{"compound": "O_i point defect near the interface of a-ZrO2 on a-Al2O3", "system": "distance to interface 2 = 3.2 Å, in a-ZrO2, CN(O) = 2 at q = +2, CN(Zr) = 3 at q = -2", "method": "HSE06", "remark": "one site in one model; the defect moves or rebonds away from this site; its depth differs with its charge; this method missed its lab check", "isotropic hyperfine coupling constant A_iso of the 17O nucleus with the most spin density, charge state -1 [MHz]": -45.1}
{"compound": "O_i point defect near the interface of a-SiO2 on a-InGaZnO4", "system": "a-InGaZnO4 at 5.1 Å from interface 1, charge state +2: 1 O, charge state 0: 1 Ga + 1 In + 1 Zn", "method": "HSE06", "remark": "one site in one model; its depth differs with its charge; this method missed its lab check", "isotropic hyperfine coupling constant A_iso of the 17O nucleus with the most spin density, charge state +2 [MHz]": -42.6}
{"compound": "interstitial O near the interface of amorphous Al2O3 on amorphous InGaZn4O7", "system": "5.1 Å into the amorphous Al2O3 from interface 1, bonded to 3 Al at charge 0, bonded to 3 Al at charge -2", "method": "HSE06", "remark": "one site in one model; the defect moves or rebonds away from this site; this method missed its lab check", "isotropic hyperfine coupling constant A_iso of the 17O nucleus with the most spin density, charge state -1 [MHz]": -36.8}
{"compound": "extra oxygen atom in an interstitial position near the boundary between HfO2 (amorphous) and MoS2 (monolayer)", "system": "0.4 Å into the monolayer MoS2 from interface 1, bonded to 3 Hf at charge +1, bonded to 3 Hf at charge -2", "method": "HSE06+D3(BJ)", "remark": "one site in one model; the defect moves or rebonds away from this site; its depth differs with its charge; this method missed its lab check", "isotropic hyperfine coupling constant A_iso of the 17O nucleus with the most spin density, charge state +1 [MHz]": -52.9}
{"compound": "Zn on Hf's site near the interface of amorphous HfO2 on amorphous In3GaZn2O8", "system": "2.0 Å into the amorphous HfO2 from interface 1, at a site bonded to 8 O", "method": "HSE06", "remark": "one site in one model; this method missed its lab check", "isotropic hyperfine coupling constant A_iso of the 17O nucleus with the most spin density, charge state -1 [MHz]": -50.1}